Calculated properties

r²SCAN+rVV10 gives a free-standing (110)-oriented anatase TiO2 film (I41/amd, 8 cation layers thick) (clean surface) (remark: not checked against measurements) a surface stress along the cell's 5.34 Å edge (positive if tensile) of -1.45 N/m, a surface stress perpendicular to the cell's 5.34 Å edge (positive if tensile) of 0.76 N/m and a magnitude of the shear surface stress along the cell's 5.34 Å edge of 0.89 N/m.